Relaxed structures from a DFT study of these cases:
- a 2-atom Co cluster on bare α-MoO3(010)
- a single Co adatom on bare α-MoO3(010)
- a 3-atom Co cluster on bare α-MoO3(010)
- a 4-atom Co cluster on bare α-MoO3(010)
- a 5-atom Co cluster on bare α-MoO3(010)
- a 6-atom Co cluster on bare α-MoO3(010)

They can include metastable forms and reference structures, such as a clean host or a free molecule. Learned potentials proposed many of the starting structures, and made any amorphous part.

A slab (CoMo18O54, net moment 1 μB), relaxed in r2SCAN+rVV10 with the first 27 atoms held:
73
Lattice="11.0355 0 0 0 11.7096 0 0 0 24.7" pbc="T T F"
O 2.754 3.767 2
O 6.432 3.767 2
O 10.111 3.767 2
O 2.754 7.671 2
O 6.432 7.671 2
O 10.111 7.671 2
O 2.754 11.574 2
O 6.432 11.574 2
O 10.111 11.574 2
Mo 2.754 3.602 3.657
Mo 6.432 3.602 3.657
Mo 10.111 3.602 3.657
Mo 2.754 7.505 3.657
Mo 6.432 7.505 3.657
Mo 10.111 7.505 3.657
Mo 2.754 11.408 3.657
Mo 6.432 11.408 3.657
Mo 10.111 11.408 3.657
O 2.754 1.868 3.876
O 6.432 1.868 3.876
O 10.111 1.868 3.876
O 2.754 5.771 3.876
O 6.432 5.771 3.876
O 10.111 5.771 3.876
O 2.754 9.674 3.876
O 6.432 9.674 3.876
O 10.111 9.674 3.876
O 0.926 3.873 4.218
O 4.583 3.874 4.218
O 8.272 3.895 4.179
O 0.93 7.776 4.214
O 4.577 7.777 4.214
O 8.271 7.791 4.179
O 0.921 11.683 4.206
O 4.586 11.682 4.207
O 8.271 11.699 4.176
O 10.096 -0.001 6.025
O 6.449 3.9 6.038
O 10.094 3.892 6.039
O 6.456 7.762 6.033
O 10.088 7.764 6.029
O 6.445 11.701 6.024
O 2.754 11.671 6.098
O 2.756 3.929 6.162
O 2.753 7.719 6.174
Co 2.75 5.824 6.341
O 0.907 1.95 6.41
O 4.598 1.948 6.408
O 8.272 2.024 6.368
O 0.937 5.839 6.416
O 4.564 5.845 6.42
O 8.27 5.894 6.386
O 0.896 9.722 6.403
O 4.613 9.72 6.403
O 8.271 9.79 6.364
Mo 8.27 0.251 6.575
Mo 8.275 4.136 6.617
Mo 8.272 8.043 6.607
Mo 0.913 11.686 6.621
Mo 4.593 11.678 6.62
Mo 4.679 3.749 6.68
Mo 0.833 3.756 6.682
Mo 0.829 7.91 6.681
Mo 4.681 7.905 6.685
O 8.271 0.09 8.233
O 0.75 3.819 8.339
O 4.761 3.821 8.336
O 8.276 3.992 8.275
O 0.742 7.875 8.338
O 4.77 7.875 8.341
O 8.273 7.916 8.268
O 0.903 11.702 8.277
O 4.603 11.701 8.276

A slab (CoMo18O54, net moment 1 μB), relaxed in PBEsol with the first 27 atoms held:
73
Lattice="11.0355 0 0 0 11.7096 0 0 0 24.7" pbc="T T F"
O 2.754 3.767 2
O 6.432 3.767 2
O 10.111 3.767 2
O 2.754 7.671 2
O 6.432 7.671 2
O 10.111 7.671 2
O 2.754 11.574 2
O 6.432 11.574 2
O 10.111 11.574 2
Mo 2.754 3.602 3.657
Mo 6.432 3.602 3.657
Mo 10.111 3.602 3.657
Mo 2.754 7.505 3.657
Mo 6.432 7.505 3.657
Mo 10.111 7.505 3.657
Mo 2.754 11.408 3.657
Mo 6.432 11.408 3.657
Mo 10.111 11.408 3.657
O 2.754 1.868 3.876
O 6.432 1.868 3.876
O 10.111 1.868 3.876
O 2.754 5.771 3.876
O 6.432 5.771 3.876
O 10.111 5.771 3.876
O 2.754 9.674 3.876
O 6.432 9.674 3.876
O 10.111 9.674 3.876
O 0.925 3.87 4.21
O 4.584 3.87 4.211
O 8.272 3.89 4.177
O 0.928 7.775 4.209
O 4.58 7.775 4.209
O 8.271 7.786 4.176
O 0.921 11.681 4.199
O 4.587 11.681 4.2
O 8.271 11.694 4.175
O 6.442 3.893 6.042
O 10.102 3.893 6.042
O 6.449 7.763 6.035
O 10.094 7.765 6.033
O 6.438 11.705 6.027
O 10.105 11.707 6.027
O 2.755 3.95 6.143
O 2.754 11.666 6.085
O 2.753 7.706 6.167
Co 2.752 5.829 6.349
O 0.921 1.945 6.415
O 4.587 1.942 6.415
O 8.271 2.013 6.376
O 0.958 5.84 6.403
O 4.546 5.839 6.405
O 8.273 5.88 6.399
O 0.901 9.723 6.415
O 4.604 9.721 6.417
O 8.271 9.779 6.373
Mo 8.272 0.222 6.571
Mo 8.273 4.104 6.615
Mo 8.271 8.015 6.605
Mo 0.915 11.679 6.611
Mo 4.593 11.672 6.611
Mo 4.672 3.747 6.67
Mo 0.839 3.753 6.671
Mo 0.832 7.904 6.676
Mo 4.674 7.899 6.678
O 8.272 0.072 8.234
O 0.754 3.834 8.332
O 4.756 3.83 8.331
O 8.274 3.964 8.277
O 0.737 7.859 8.337
O 4.769 7.858 8.339
O 8.272 7.896 8.271
O 0.905 11.701 8.273
O 4.602 11.699 8.273

A slab (CoMo18O54, net moment 1 μB), relaxed in rev-vdW-DF2 with the first 27 atoms held:
73
Lattice="11.0355 0 0 0 11.7096 0 0 0 24.7" pbc="T T F"
O 2.754 3.767 2
O 6.432 3.767 2
O 10.111 3.767 2
O 2.754 7.671 2
O 6.432 7.671 2
O 10.111 7.671 2
O 2.754 11.574 2
O 6.432 11.574 2
O 10.111 11.574 2
Mo 2.754 3.602 3.657
Mo 6.432 3.602 3.657
Mo 10.111 3.602 3.657
Mo 2.754 7.505 3.657
Mo 6.432 7.505 3.657
Mo 10.111 7.505 3.657
Mo 2.754 11.408 3.657
Mo 6.432 11.408 3.657
Mo 10.111 11.408 3.657
O 2.754 1.868 3.876
O 6.432 1.868 3.876
O 10.111 1.868 3.876
O 2.754 5.771 3.876
O 6.432 5.771 3.876
O 10.111 5.771 3.876
O 2.754 9.674 3.876
O 6.432 9.674 3.876
O 10.111 9.674 3.876
O 0.925 3.874 4.232
O 4.583 3.874 4.232
O 8.272 3.894 4.193
O 0.928 7.777 4.229
O 4.579 7.777 4.229
O 8.271 7.79 4.194
O 0.92 11.684 4.219
O 4.587 11.683 4.22
O 8.271 11.698 4.193
O 6.444 3.887 6.084
O 10.1 3.887 6.084
O 6.451 7.755 6.078
O 10.092 7.756 6.076
O 2.754 11.656 6.128
O 6.439 11.698 6.071
O 10.104 11.699 6.07
O 2.755 3.942 6.206
O 2.753 7.708 6.222
O 8.271 2.012 6.421
Co 2.753 5.826 6.418
O 8.272 5.878 6.446
O 8.272 9.779 6.415
O 0.923 1.937 6.452
O 4.586 1.935 6.452
O 0.946 5.833 6.461
O 4.56 5.833 6.462
O 0.898 9.718 6.455
O 4.609 9.716 6.456
Mo 8.271 0.214 6.634
Mo 0.831 3.745 6.737
Mo 4.679 3.739 6.737
Mo 8.273 4.096 6.68
Mo 0.826 7.896 6.744
Mo 4.681 7.891 6.746
Mo 8.271 8.008 6.668
Mo 0.913 11.67 6.671
Mo 4.594 11.664 6.671
O 8.272 0.074 8.305
O 8.272 7.903 8.342
O 0.901 11.696 8.341
O 4.606 11.695 8.342
O 0.733 3.81 8.407
O 4.777 3.808 8.406
O 8.272 3.966 8.351
O 0.723 7.867 8.413
O 4.783 7.866 8.415

A slab (Co2Mo18O54, net moment 4 μB), relaxed in r2SCAN+rVV10 with the first 27 atoms held:
74
Lattice="11.0355 0 0 0 11.7096 0 0 0 24.7" pbc="T T F"
O 2.754 3.767 2
O 6.432 3.767 2
O 10.111 3.767 2
O 2.754 7.671 2
O 6.432 7.671 2
O 10.111 7.671 2
O 2.754 11.574 2
O 6.432 11.574 2
O 10.111 11.574 2
Mo 2.754 3.602 3.657
Mo 6.432 3.602 3.657
Mo 10.111 3.602 3.657
Mo 2.754 7.505 3.657
Mo 6.432 7.505 3.657
Mo 10.111 7.505 3.657
Mo 2.754 11.408 3.657
Mo 6.432 11.408 3.657
Mo 10.111 11.408 3.657
O 2.754 1.868 3.876
O 6.432 1.868 3.876
O 10.111 1.868 3.876
O 2.754 5.771 3.876
O 6.432 5.771 3.876
O 10.111 5.771 3.876
O 2.754 9.674 3.876
O 6.432 9.674 3.876
O 10.111 9.674 3.876
O 0.899 3.867 4.197
O 4.598 3.882 4.172
O 8.291 3.895 4.22
O 0.91 7.789 4.187
O 4.597 7.796 4.176
O 8.274 7.782 4.209
O 0.902 11.687 4.195
O 4.599 11.698 4.174
O 8.279 11.657 4.254
O 2.778 0.011 6.043
O 2.772 3.863 6.026
O 6.426 3.897 6.008
O 2.762 7.809 6.005
O 6.425 7.786 6.042
O 10.117 7.784 6.046
O 6.426 11.675 6.017
O 10.093 0.017 6.079
Co 10.143 1.918 6.065
O 10.133 3.817 6.086
O 8.268 1.937 6.191
O 0.891 1.946 6.433
O 4.623 1.985 6.382
O 0.928 5.847 6.371
O 4.572 5.864 6.383
O 0.925 9.775 6.407
O 4.598 9.817 6.382
O 8.275 5.822 6.484
O 8.267 9.752 6.496
Mo 4.579 0.198 6.615
Mo 8.204 3.985 6.62
Mo 1.011 4.08 6.646
Mo 4.612 4.096 6.611
Mo 8.279 7.72 6.649
Mo 0.914 7.903 6.599
Mo 4.598 8.025 6.581
Mo 8.189 11.522 6.585
Mo 0.998 11.643 6.704
Co 8.186 2.034 8.199
O 4.589 7.88 8.24
O 4.607 0.084 8.277
O 8.159 0.131 8.315
O 1.055 4.009 8.309
O 4.659 3.972 8.273
O 0.919 7.814 8.257
O 8.291 7.805 8.305
O 8.15 3.888 8.39
O 1.048 11.658 8.361

A slab (Co2Mo18O54, net moment 4 μB), relaxed in r2SCAN+rVV10 with the first 27 atoms held:
74
Lattice="11.0355 0 0 0 11.7096 0 0 0 24.7" pbc="T T F"
O 2.754 3.767 2
O 6.432 3.767 2
O 10.111 3.767 2
O 2.754 7.671 2
O 6.432 7.671 2
O 10.111 7.671 2
O 2.754 11.574 2
O 6.432 11.574 2
O 10.111 11.574 2
Mo 2.754 3.602 3.657
Mo 6.432 3.602 3.657
Mo 10.111 3.602 3.657
Mo 2.754 7.505 3.657
Mo 6.432 7.505 3.657
Mo 10.111 7.505 3.657
Mo 2.754 11.408 3.657
Mo 6.432 11.408 3.657
Mo 10.111 11.408 3.657
O 2.754 1.868 3.876
O 6.432 1.868 3.876
O 10.111 1.868 3.876
O 2.754 5.771 3.876
O 6.432 5.771 3.876
O 10.111 5.771 3.876
O 2.754 9.674 3.876
O 6.432 9.674 3.876
O 10.111 9.674 3.876
O 0.916 3.875 4.204
O 4.596 3.865 4.235
O 8.269 3.893 4.185
O 0.912 7.809 4.227
O 4.592 7.794 4.201
O 8.271 7.795 4.183
O 0.921 11.69 4.204
O 4.588 11.685 4.216
O 8.27 11.701 4.176
O 2.74 7.854 5.94
O 10.109 0.02 6.011
O 2.758 3.845 5.958
O 6.435 3.901 6.05
O 10.117 3.913 6.047
O 10.112 7.793 6.019
O 6.446 11.688 6.039
O 6.432 7.792 6.057
O 2.741 11.7 6.073
O 0.934 5.861 6.282
O 4.566 5.87 6.303
O 0.9 2.015 6.435
O 8.271 2.02 6.361
O 8.28 5.908 6.353
O 8.292 9.804 6.358
O 4.624 1.962 6.472
Mo 4.592 3.753 6.529
Mo 0.917 8.005 6.493
O 4.607 9.71 6.455
O 0.868 9.77 6.468
Mo 0.913 0.181 6.611
Mo 8.269 0.257 6.575
Mo 0.945 3.973 6.554
Mo 8.284 4.149 6.584
Mo 4.566 7.797 6.561
Mo 8.259 8.052 6.58
Mo 4.592 11.595 6.629
O 8.277 0.103 8.234
O 8.282 4.021 8.248
Co 1.532 5.814 8.162
Co 3.917 5.902 8.169
O 1.092 7.674 8.214
O 8.272 7.901 8.243
O 0.931 0.056 8.268
O 1.079 3.982 8.325
O 4.415 4.053 8.253
O 4.398 7.739 8.323
O 4.558 11.708 8.283

A slab (Co2Mo18O54, net moment 2 μB), relaxed in r2SCAN+rVV10 with the first 27 atoms held:
74
Lattice="11.0355 0 0 0 11.7096 0 0 0 24.7" pbc="T T F"
O 2.754 3.767 2
O 6.432 3.767 2
O 10.111 3.767 2
O 2.754 7.671 2
O 6.432 7.671 2
O 10.111 7.671 2
O 2.754 11.574 2
O 6.432 11.574 2
O 10.111 11.574 2
Mo 2.754 3.602 3.657
Mo 6.432 3.602 3.657
Mo 10.111 3.602 3.657
Mo 2.754 7.505 3.657
Mo 6.432 7.505 3.657
Mo 10.111 7.505 3.657
Mo 2.754 11.408 3.657
Mo 6.432 11.408 3.657
Mo 10.111 11.408 3.657
O 2.754 1.868 3.876
O 6.432 1.868 3.876
O 10.111 1.868 3.876
O 2.754 5.771 3.876
O 6.432 5.771 3.876
O 10.111 5.771 3.876
O 2.754 9.674 3.876
O 6.432 9.674 3.876
O 10.111 9.674 3.876
O 0.923 3.88 4.204
O 4.58 3.859 4.231
O 8.27 3.896 4.17
O 0.938 7.762 4.194
O 4.579 7.806 4.246
O 8.267 7.785 4.172
O 0.919 11.679 4.195
O 4.588 11.685 4.205
O 8.269 11.698 4.173
O 6.429 0.004 6.021
O 6.452 3.884 6.007
O 10.084 3.895 6.035
O 6.436 7.785 5.997
O 10.088 7.785 6.036
O 2.766 11.679 6.049
O 10.088 11.684 6.026
O 2.732 3.931 6.085
Co 2.721 5.824 6.062
O 2.781 7.727 6.092
O 4.592 5.853 6.18
O 0.901 1.926 6.39
O 8.272 2.012 6.383
O 0.929 5.835 6.438
O 8.252 5.897 6.378
O 0.909 9.717 6.406
O 8.244 9.775 6.373
O 4.595 1.971 6.482
O 4.605 9.744 6.488
Mo 4.585 0.115 6.635
Mo 8.27 0.232 6.582
Mo 4.668 3.839 6.636
Mo 8.257 4.118 6.607
Mo 4.681 7.992 6.56
Mo 8.295 8.018 6.606
Mo 0.913 11.612 6.616
Mo 0.821 3.708 6.661
Mo 0.841 7.862 6.701
O 8.27 0.076 8.24
Co 4.671 5.76 8.186
O 4.576 0.005 8.291
O 0.778 3.798 8.322
O 8.217 3.998 8.269
O 4.719 7.661 8.29
O 8.271 7.889 8.269
O 0.905 11.692 8.272
O 4.726 3.922 8.409
O 0.784 7.865 8.358

A slab (Co2Mo18O54, net moment 2 μB), relaxed in r2SCAN+rVV10 with the first 27 atoms held:
74
Lattice="11.0355 0 0 0 11.7096 0 0 0 24.7" pbc="T T F"
O 2.754 3.767 2
O 6.432 3.767 2
O 10.111 3.767 2
O 2.754 7.671 2
O 6.432 7.671 2
O 10.111 7.671 2
O 2.754 11.574 2
O 6.432 11.574 2
O 10.111 11.574 2
Mo 2.754 3.602 3.657
Mo 6.432 3.602 3.657
Mo 10.111 3.602 3.657
Mo 2.754 7.505 3.657
Mo 6.432 7.505 3.657
Mo 10.111 7.505 3.657
Mo 2.754 11.408 3.657
Mo 6.432 11.408 3.657
Mo 10.111 11.408 3.657
O 2.754 1.868 3.876
O 6.432 1.868 3.876
O 10.111 1.868 3.876
O 2.754 5.771 3.876
O 6.432 5.771 3.876
O 10.111 5.771 3.876
O 2.754 9.674 3.876
O 6.432 9.674 3.876
O 10.111 9.674 3.876
O 0.9 3.867 4.196
O 4.597 3.886 4.172
O 8.291 3.889 4.22
O 0.91 7.787 4.191
O 4.596 7.797 4.176
O 8.274 7.781 4.206
O 0.901 11.684 4.201
O 4.598 11.697 4.174
O 8.279 11.654 4.259
O 2.783 3.862 6.021
O 6.412 3.89 5.998
O 2.769 7.823 6.013
O 6.43 7.792 6.037
O 10.103 7.774 6.048
O 2.776 11.708 6.047
O 6.429 11.671 6.018
O 10.09 0.016 6.085
Co 10.141 1.916 6.06
O 10.137 3.811 6.092
O 8.268 1.922 6.189
O 0.893 1.942 6.43
O 4.624 1.973 6.378
O 0.934 5.843 6.381
O 4.579 5.885 6.379
O 0.917 9.768 6.41
O 4.607 9.827 6.374
O 8.265 5.816 6.481
O 8.272 9.747 6.495
Mo 4.575 0.204 6.617
Mo 8.202 3.948 6.633
Mo 4.612 4.127 6.595
Mo 8.276 7.678 6.643
Mo 0.913 7.868 6.61
Mo 4.593 8.041 6.58
Mo 8.187 11.504 6.579
Mo 1.012 4.061 6.653
Mo 0.991 11.616 6.696
Co 8.193 2.034 8.196
O 4.581 7.895 8.239
O 4.599 0.086 8.28
O 8.154 0.132 8.307
O 1.066 3.993 8.314
O 4.651 3.98 8.257
O 0.925 7.809 8.267
O 8.286 7.797 8.298
O 8.147 3.877 8.406
O 1.043 11.648 8.353

A slab (Co2Mo18O54, net moment 2 μB), relaxed in r2SCAN+rVV10 with the first 27 atoms held:
74
Lattice="11.0355 0 0 0 11.7096 0 0 0 24.7" pbc="T T F"
O 2.754 3.767 2
O 6.432 3.767 2
O 10.111 3.767 2
O 2.754 7.671 2
O 6.432 7.671 2
O 10.111 7.671 2
O 2.754 11.574 2
O 6.432 11.574 2
O 10.111 11.574 2
Mo 2.754 3.602 3.657
Mo 6.432 3.602 3.657
Mo 10.111 3.602 3.657
Mo 2.754 7.505 3.657
Mo 6.432 7.505 3.657
Mo 10.111 7.505 3.657
Mo 2.754 11.408 3.657
Mo 6.432 11.408 3.657
Mo 10.111 11.408 3.657
O 2.754 1.868 3.876
O 6.432 1.868 3.876
O 10.111 1.868 3.876
O 2.754 5.771 3.876
O 6.432 5.771 3.876
O 10.111 5.771 3.876
O 2.754 9.674 3.876
O 6.432 9.674 3.876
O 10.111 9.674 3.876
O 0.931 3.872 4.203
O 8.265 3.886 4.172
O 0.931 7.766 4.206
O 4.574 7.793 4.229
O 8.267 7.782 4.178
O 0.92 11.685 4.192
O 4.591 11.684 4.212
O 8.268 11.696 4.18
O 4.583 3.844 4.283
O 10.1 0.005 6.012
O 6.446 3.86 6.017
O 10.095 3.91 6.048
O 10.088 7.747 6.032
O 6.447 7.782 6.01
O 2.754 11.668 6.05
O 6.442 11.692 6.039
O 2.758 3.933 6.118
O 2.729 7.713 6.129
Co 2.738 5.825 6.19
O 4.596 5.837 6.21
O 0.911 1.952 6.415
O 8.272 2.017 6.386
O 8.238 5.872 6.386
O 0.893 9.738 6.385
O 4.602 9.716 6.449
O 8.289 9.766 6.387
O 4.589 1.929 6.499
O 0.959 5.842 6.461
Mo 0.917 0.042 6.611
Mo 8.272 0.223 6.581
Mo 4.679 3.684 6.567
Mo 8.287 4.092 6.626
Mo 4.667 7.889 6.622
Mo 8.26 8.005 6.608
Mo 4.589 11.604 6.644
Mo 0.827 3.784 6.713
Mo 0.814 7.96 6.673
O 8.279 0.072 8.239
Co 4.695 5.982 8.193
O 8.254 3.982 8.289
O 4.712 4.054 8.277
O 0.746 7.907 8.334
O 8.213 7.865 8.27
O 0.904 11.701 8.269
O 4.584 11.677 8.301
O 0.755 3.821 8.37
O 4.716 7.856 8.389

A slab (Co2Mo18O54, net moment 2 μB), relaxed in PBEsol with the first 27 atoms held:
74
Lattice="11.0355 0 0 0 11.7096 0 0 0 24.7" pbc="T T F"
O 2.754 3.767 2
O 6.432 3.767 2
O 10.111 3.767 2
O 2.754 7.671 2
O 6.432 7.671 2
O 10.111 7.671 2
O 2.754 11.574 2
O 6.432 11.574 2
O 10.111 11.574 2
Mo 2.754 3.602 3.657
Mo 6.432 3.602 3.657
Mo 10.111 3.602 3.657
Mo 2.754 7.505 3.657
Mo 6.432 7.505 3.657
Mo 10.111 7.505 3.657
Mo 2.754 11.408 3.657
Mo 6.432 11.408 3.657
Mo 10.111 11.408 3.657
O 2.754 1.868 3.876
O 6.432 1.868 3.876
O 10.111 1.868 3.876
O 2.754 5.771 3.876
O 6.432 5.771 3.876
O 10.111 5.771 3.876
O 2.754 9.674 3.876
O 6.432 9.674 3.876
O 10.111 9.674 3.876
O 0.929 3.866 4.183
O 8.267 3.885 4.17
O 0.926 7.78 4.184
O 4.582 7.801 4.22
O 8.266 7.785 4.176
O 0.922 11.684 4.193
O 4.589 11.681 4.213
O 8.268 11.692 4.18
O 4.592 3.837 4.268
O 10.108 0.017 6.024
O 6.459 3.852 6.032
O 10.11 3.896 6.048
O 6.45 7.781 6.028
O 10.088 7.77 6.025
O 2.768 3.955 6.067
O 4.593 5.825 6.141
O 2.73 7.707 6.088
O 2.759 11.664 6.081
O 6.429 11.694 6.056
O 0.918 5.846 6.334
Co 2.751 5.83 6.298
O 0.93 1.977 6.428
O 8.274 2.01 6.385
O 8.255 5.868 6.399
O 0.893 9.738 6.412
O 8.281 9.784 6.382
O 4.589 1.932 6.508
O 4.602 9.7 6.493
Mo 0.915 0.036 6.609
Mo 8.272 0.214 6.58
Mo 4.677 3.697 6.553
Mo 8.298 4.089 6.621
Mo 4.654 7.836 6.607
Mo 8.271 8.015 6.599
Mo 4.59 11.59 6.645
Mo 0.865 3.833 6.676
Mo 0.835 7.926 6.653
Co 4.556 5.958 8.084
O 8.283 0.068 8.243
O 0.905 0.004 8.271
O 0.824 3.887 8.34
O 8.283 3.964 8.287
O 4.663 4.102 8.269
O 0.785 7.849 8.318
O 8.255 7.88 8.265
O 4.573 11.7 8.305
O 4.628 7.765 8.386

A slab (Co2Mo18O54, net moment 2 μB), relaxed in rev-vdW-DF2 with the first 27 atoms held:
74
Lattice="11.0355 0 0 0 11.7096 0 0 0 24.7" pbc="T T F"
O 2.754 3.767 2
O 6.432 3.767 2
O 10.111 3.767 2
O 2.754 7.671 2
O 6.432 7.671 2
O 10.111 7.671 2
O 2.754 11.574 2
O 6.432 11.574 2
O 10.111 11.574 2
Mo 2.754 3.602 3.657
Mo 6.432 3.602 3.657
Mo 10.111 3.602 3.657
Mo 2.754 7.505 3.657
Mo 6.432 7.505 3.657
Mo 10.111 7.505 3.657
Mo 2.754 11.408 3.657
Mo 6.432 11.408 3.657
Mo 10.111 11.408 3.657
O 2.754 1.868 3.876
O 6.432 1.868 3.876
O 10.111 1.868 3.876
O 2.754 5.771 3.876
O 6.432 5.771 3.876
O 10.111 5.771 3.876
O 2.754 9.674 3.876
O 6.432 9.674 3.876
O 10.111 9.674 3.876
O 0.932 3.873 4.205
O 8.267 3.89 4.182
O 0.925 7.784 4.204
O 4.581 7.8 4.241
O 8.267 7.789 4.191
O 0.918 11.688 4.212
O 4.591 11.685 4.229
O 8.269 11.698 4.198
O 4.59 3.842 4.288
O 10.105 0.011 6.078
O 6.462 3.849 6.07
O 2.765 3.948 6.126
O 10.105 3.89 6.088
O 2.73 7.704 6.138
O 6.452 7.776 6.068
O 10.085 7.764 6.076
O 2.759 11.659 6.113
O 6.429 11.692 6.104
O 4.604 5.82 6.21
O 8.273 2.009 6.435
O 0.907 5.844 6.397
Co 2.75 5.825 6.378
O 8.279 9.784 6.431
O 4.588 1.927 6.545
O 0.93 1.969 6.468
O 8.254 5.868 6.45
O 0.896 9.736 6.453
O 4.601 9.701 6.52
Mo 4.682 3.696 6.614
Mo 0.914 0.026 6.668
Mo 8.272 0.203 6.652
Mo 0.859 3.824 6.744
Mo 8.299 4.08 6.688
Mo 4.658 7.835 6.669
Mo 0.83 7.92 6.724
Mo 8.269 8.007 6.668
Mo 4.59 11.589 6.703
Co 4.584 5.959 8.187
O 0.908 0.002 8.34
O 8.281 0.072 8.324
O 4.685 4.072 8.342
O 8.248 7.886 8.344
O 0.808 3.862 8.416
O 8.285 3.966 8.363
O 0.777 7.866 8.397
O 4.57 11.686 8.372
O 4.647 7.797 8.454

A slab (Co2Mo18O54, net moment 2 μB), relaxed in PBEsol with the first 27 atoms held:
74
Lattice="11.0355 0 0 0 11.7096 0 0 0 24.7" pbc="T T F"
O 2.754 3.767 2
O 6.432 3.767 2
O 10.111 3.767 2
O 2.754 7.671 2
O 6.432 7.671 2
O 10.111 7.671 2
O 2.754 11.574 2
O 6.432 11.574 2
O 10.111 11.574 2
Mo 2.754 3.602 3.657
Mo 6.432 3.602 3.657
Mo 10.111 3.602 3.657
Mo 2.754 7.505 3.657
Mo 6.432 7.505 3.657
Mo 10.111 7.505 3.657
Mo 2.754 11.408 3.657
Mo 6.432 11.408 3.657
Mo 10.111 11.408 3.657
O 2.754 1.868 3.876
O 6.432 1.868 3.876
O 10.111 1.868 3.876
O 2.754 5.771 3.876
O 6.432 5.771 3.876
O 10.111 5.771 3.876
O 2.754 9.674 3.876
O 6.432 9.674 3.876
O 10.111 9.674 3.876
O 0.903 3.877 4.184
O 4.6 3.882 4.176
O 8.283 3.896 4.223
O 0.908 7.781 4.194
O 4.596 7.789 4.182
O 8.274 7.777 4.214
O 0.9 11.671 4.182
O 4.597 11.69 4.171
O 8.272 11.641 4.27
O 2.778 3.868 6.024
O 6.416 3.878 6.033
O 2.755 7.827 6.026
O 6.405 11.657 6.034
O 10.095 0.056 6.074
O 8.27 1.919 6.142
O 10.139 3.807 6.091
O 6.436 7.789 6.059
O 10.105 7.76 6.079
O 2.753 11.704 6.052
O 0.908 1.944 6.335
Co 10.11 1.932 6.304
O 4.608 1.964 6.402
O 0.936 5.838 6.411
O 4.585 5.881 6.382
O 0.895 9.786 6.431
O 4.591 9.816 6.387
O 8.264 5.793 6.491
O 8.276 9.734 6.509
Mo 4.565 0.185 6.624
Mo 8.214 3.923 6.607
Mo 4.597 4.111 6.601
Mo 8.274 7.674 6.643
Mo 0.913 7.851 6.608
Mo 4.591 8.018 6.582
Mo 8.186 11.496 6.55
Mo 0.998 4.03 6.652
Mo 0.963 11.646 6.679
Co 8.309 2.058 8.089
O 4.579 7.874 8.245
O 4.579 0.059 8.29
O 8.201 0.201 8.265
O 1.05 3.947 8.317
O 4.612 3.978 8.268
O 0.922 7.813 8.271
O 8.293 7.791 8.303
O 1.004 11.695 8.343
O 8.243 3.864 8.388

A slab (Co2Mo18O54, net moment 2 μB), relaxed in rev-vdW-DF2 with the first 27 atoms held:
74
Lattice="11.0355 0 0 0 11.7096 0 0 0 24.7" pbc="T T F"
O 2.754 3.767 2
O 6.432 3.767 2
O 10.111 3.767 2
O 2.754 7.671 2
O 6.432 7.671 2
O 10.111 7.671 2
O 2.754 11.574 2
O 6.432 11.574 2
O 10.111 11.574 2
Mo 2.754 3.602 3.657
Mo 6.432 3.602 3.657
Mo 10.111 3.602 3.657
Mo 2.754 7.505 3.657
Mo 6.432 7.505 3.657
Mo 10.111 7.505 3.657
Mo 2.754 11.408 3.657
Mo 6.432 11.408 3.657
Mo 10.111 11.408 3.657
O 2.754 1.868 3.876
O 6.432 1.868 3.876
O 10.111 1.868 3.876
O 2.754 5.771 3.876
O 6.432 5.771 3.876
O 10.111 5.771 3.876
O 2.754 9.674 3.876
O 6.432 9.674 3.876
O 10.111 9.674 3.876
O 0.904 3.881 4.204
O 4.599 3.887 4.192
O 8.283 3.896 4.242
O 0.909 7.786 4.212
O 4.596 7.795 4.2
O 8.274 7.782 4.228
O 0.901 11.678 4.202
O 4.596 11.697 4.187
O 8.273 11.648 4.284
O 10.098 0.046 6.122
O 10.136 3.805 6.136
O 2.78 3.86 6.069
O 6.414 3.873 6.067
O 2.756 7.818 6.07
O 6.436 7.787 6.101
O 10.106 7.755 6.121
O 2.756 11.698 6.095
O 6.405 11.654 6.067
O 8.255 1.915 6.209
O 0.917 1.941 6.391
Co 10.108 1.926 6.377
O 4.612 1.964 6.447
O 4.584 5.88 6.427
O 4.591 9.816 6.432
O 0.936 5.832 6.455
O 8.261 5.796 6.519
O 8.278 9.73 6.546
O 0.896 9.777 6.472
Mo 4.591 8.01 6.645
Mo 8.184 11.501 6.613
Mo 4.568 0.177 6.686
Mo 8.209 3.928 6.667
Mo 1.001 4.017 6.719
Mo 4.598 4.104 6.664
Mo 8.275 7.681 6.705
Mo 0.914 7.836 6.672
Mo 0.97 11.633 6.744
Co 8.282 2.057 8.19
O 8.181 0.169 8.341
O 4.62 3.982 8.339
O 0.923 7.808 8.342
O 4.579 7.877 8.318
O 4.588 0.063 8.361
O 1.055 3.955 8.392
O 8.291 7.779 8.374
O 1.018 11.679 8.416
O 8.223 3.892 8.453
